Calculated properties

## α-cristobalite SiO2(101) with 4.9 single silanols per nm², gain peak (mostly the O-H stretch of hydrogen-bonded OH bonded to Si) in the infrared difference spectrum (after less before, reacting groups only, field normal to the surface, 20 cm-1 line width) of the step O-H* + Hf(NEt2)4 → O-Hf(NEt2)3* + HNEt2, 1.6 nm² cell
r2SCAN+rVV10 results
remark: such values missed their lab check in r2SCAN+rVV10; the product may have lower forms
harmonic wavenumber: 2632 1/cm

## Ge, complex formed by a H interstitial defect and the vacancy (H_i–V_Ge), at the measured lattice, charge -2, spin 1/2, about Cs symmetry, nucleus: Ge with 4 Ge at 2.45 to 2.46 Å, 4.31 Å from the atom with the most spin, mean of 2 alike
PBEsol on HSE06 geometries results
remark: probably depends on the cell's size; sensitive to the k-mesh
atomic spin population (Voronoi partitioning): 0.016 electrons

## Si-N bond-breaking reaction in wet etching of silicon nitride by aqueous HF plus H3O⁺ (cluster model Si(OH)3-NHSi(NH2)3), explicit solvation by 3 extra waters, 1 molar etchant in preassociated form, associative channel
r2SCAN-D4/SMD//B3LYP-D4 results
remark: this method missed its lab check
relative Gibbs energy of the post-reaction complex (25 °C, separated reactants as zero): -89.7 kJ/mol

## ordered Ga0.25Al0.75P in #215, Ga-site Mn (Mn_Ga), ordered phase of the alloy
r2SCAN with HSE06 band edges results
remark: this method missed its lab check on levels
ZPL position for electron capture by a center of charge 0: 1.55 eV
relaxation energy E_rel (electron capture, initial charge 0): 0.26 eV
mean phonon energy ħω for electron capture at q = 0: 39 meV
lower bound on the Huang–Rhys factor S for electron capture in charge state 0: 6.6
classical barrier for nonradiative electron capture in the 0 charge state: 1.62 eV
FWHM at 300 K of the luminescence from electron capture by a centre of charge 0: 0.30 eV

## C vacancy near the interface of nitrided SiO2 on the polar faces of 4H-SiC, 1.3 Å into the 4H-SiC from interface 1, the Si face, (0001), of 4H-SiC against nitrided SiO2, at a site bonded to 4 Si, Fermi level at the VBM of 4H-SiC, against graphite
HISS results
remark: one site in one model; not checked against measurements
E_form(q = 0): 4.54 eV
E_form(q = -1): 7.74 eV
E_form(q = -2): 11.38 eV

## gaseous Hf(NMe2)2(SMe), name: bis(dimethylamido)(methanethiolato)hafnium
ωB97M-V//ωB97X-D3(BJ) results
remark: not checked against measurements
AEA: 0.30 eV

## IrSi in #62, interstitial S (S_i) diffusion, via kick-out of Si by S, along the fastest direction [001], p(S2) = 1 bar, assuming a dilute solution and no compound formation
RPBE + harmonic transition-state theory on rescaled r2SCAN geometries and vibrations results
remark: not checked against measurements; one saddle of the network is mostly a move of host atoms, with an assumed prefactor
log10 P (permeability in atoms/m/s, T = 100 °C): -37.9
log10 P (permeability in atoms/m/s, T = 400 °C): -13.2
log10 P (permeability in atoms/m/s, T = 800 °C): -1.8

## the reaction Al(Me-amd)(CH3)2* → Al(CH3)2* + Me-amd* on Al/Cu-terminated η2-CuAl(001) (axes b < c < a), Me-amd: N,N'-dimethylacetamidinate
rev-vdW-DF2 results
remark: this method missed its lab check; no saddle was found on the path
E_max(proposed path) − E(adsorbed reactant): 0.32 eV
E_max(proposed path) − E(gas-phase reactant): -1.59 eV